Computed values

According to r²SCAN, Zr₄Hf₃MgN₈ in No. 166 has a first-neighbor distance r(Hf–N) of 2.24 angstrom, a first-neighbor distance r(Mg–N) of 2.24 angstrom and a first-neighbor distance r(Zr–N) of 2.30 angstrom.
At the r²SCAN level, RuWTaTi in No. 99 shows a first-neighbor distance r(Ti–Ru) of 2.72 angstrom, a first-neighbor distance r(Ta–Ru) of 2.73 angstrom and a first-neighbor distance r(Ti–W) of 2.73 angstrom.
According to r²SCAN, TaV2Mo3 in P4/mmm has a first-neighbor distance r(V–Mo) of 2.66 angstrom and a first-neighbor distance r(Ta–Mo) of 2.75 angstrom.
According to r²SCAN, AlAu₆Hf in No. 12 has a first-neighbor distance r(Au–Al) of 2.71 angstrom and a first-neighbor distance r(Hf–Au) of 2.82 angstrom.